C2 Ge3 Si3 Sn2 (C2, No. 5), point defect Pb_Sn, 1 in 6; LDA; calculated E_LUMO − E_HOMO 0.000 eV
Pt3Al (Pm-3m), (311) surface, 7.0 Å film; HISS; calculated VBM–CBM gap 0.0 eV
PtSSe (Cm), sheet, 1 layer; rVV10 (remark: doubtful); EA 5.1 eV
Cu1 Rh3 (R-3m, No. 166), (11-20) face, 4.0 Å film; HSE06 (remark: doubtful: it includes the strain energy of another functional's geometry); γ_surf 2.2 J m-2
Ag2 Li1 Nb1 Se4 (P-42m, No. 111), neutral point defect V_Nb, 32-atom cell; HSE06; calculated largest gap near E_F 0.915 eV; calculated E_LUMO − E_HOMO 0.420 eV; total spin moment m_s of the cell 1 Bohr magnetons; largest local magnetic moment (spin contribution) 0.122 Bohr magnetons
Pb4 Sn1 Te5 (I4/mmm, No. 139), (1 1 0) face, 9.6 Å film; r2SCAN+rVV10; γ_surf 0.4 J m-2
Ag2 F5 H2 (Immm, No. 71), (1 0 0) face, 5.3 Å film; r²SCAN; γ_surf 0.4 J m-2
Al2 Ga1 Sb3 (Cc, No. 9), (0 1 0) face, 6.5 Å film; r²SCAN; γ_surf 0.6 J m-2
Ag6 As1 P1 Se8 (Pm, No. 6); PBEsol; V/N 24 Å^3/atom
Co1 Ni4 Si10 (C2/m, No. 12), point defect Sb_Si (site 1 of 5), 1 in 30; r²SCAN; substitution energy E_sub 2.2 eV
Co3NiAl3 (R3m), (11-20) surface, 5.3 Å film; r²SCAN; density of states within about 0.2 eV of the Fermi energy 0.574 states/eV per atom; spin polarization near the Fermi level -39.19 %; largest local magnetic moment (spin contribution) 1.926 Bohr magnetons
Ag3 As2 Ca3 Sb1 (P-62m, No. 189), (10-10) face, 12.5 Å film; r²SCAN; calculated VBM–CBM gap 0.0 eV